First-principles data

* Pt5Ir2Ni7Ta6 (space group C2/m): r2SCAN meta-GGA bulk modulus B 261 GPa
* TaCuNa2Se4 (space group I222): HSE06 hybrid DFT atomic volume 31.6 Å3/atom
* AlCuP2Se6 (space group P1): r²SCAN+rVV10 mass density 4.48 g/cm^3, E_hull (compound itself excluded from the hull) -17 meV atom⁻¹, atomization energy per atom 3.48 eV per atom
* Ta5Ge3B (space group P6_3/mcm): DFT (PBE) magnetization M 0.00 Bohr magnetons per atom
* BeKSbF6 (space group P2_1): r2SCAN meta-GGA calculated min. direct gap 5.81 eV
* SrNd2Se4 (space group I-42d): r²SCAN+rVV10 modulus of rigidity (G) 37 GPa, Young's modulus 92 GPa
* Ni2SrBaO4 (space group C2/m): r2SCAN meta-GGA formation energy -1.82 eV per atom
* Mo3AlO6 (space group R-3): r²SCAN+U atomic volume 11.1 Å3/atom
* MgCu2SiS4 (space group Pmn2_1): DFT (PBE) bulk modulus B 73 GPa
* CuBa2NaO3 (space group P4/mmm): DFT (PBE) mass density 4.94 g/cm^3, E_hull (compound itself excluded from the hull) 9 meV atom⁻¹, atomization energy per atom 4.39 eV per atom
* caesium bismuthide (Cs3Bi) (space group Fm-3m): r2SCAN meta-GGA magnetization M 0.00 Bohr magnetons per atom
* ZnFe7C (space group I-4m2): DFT (PBE) atomic volume 11.2 Å3/atom